Calculated properties

With HSE06, we obtain for Al8Zr3La (space group P3m1) a calculated band gap of 0.00 eV. Calculations on TaLa3O7 (space group C2221) with r2SCAN yield a calculated band gap of 4.17 eV. In the lab, TaLa3O7 (orthorhombic weberite, Cmcm) shows a band gap of 4.6 eV. Calculations on MoVW2C4 (space group R3m) (same cell size and shape as Ti2VMoC4) with HSE06 yield a calculated band gap of 0.00 eV. Calculations on PbCuSeTe (space group Pmn21) with HSE06 yield a calculated band gap of 0.00 eV.